Computed values

## mono-H-terminated Si(111), one H per top-layer Si, etch step (*Si)GeI3 + HF(g) → *SiH + GeI3F(g) (HF breaking the last Ge-Si back bond), A = 1.15 nm² per surface cell
RPBE//r²SCAN+rVV10 results
remark: r2SCAN+rVV10 missed its lab check on barriers
intrinsic activation energy (relative to the adsorbed reactant): 2.18 eV
ETS relative to the separated reactants: 2.13 eV
energy barrier of the back reaction from the adsorbed products: 2.46 eV

## hydroxylated low-quartz SiO2(0001) with 9.7 geminal Si-OH per nm², etch step (*O)2Si(OH)2 + HF(g) → (*O)SiF(OH)2 + *OH (HF breaking the Si-O back bond), A = 1.44 nm² per surface cell
RPBE//r²SCAN+rVV10 results
remark: r2SCAN+rVV10 missed its lab check on barriers
intrinsic activation energy (relative to the adsorbed reactant): 1.74 eV
ETS relative to the separated reactants: 1.45 eV
activation barrier in the reverse direction: 1.03 eV